Calculated properties

RPBE at r2SCAN's lattice run on c-Si, vacancy complexed with B at a substitutional site, charge 0, Cs symmetry, local vibrational mode: the 2nd highest of 2 finished: harmonic vibrational frequency (64-site supercell, single k-point) = 684 cm⁻¹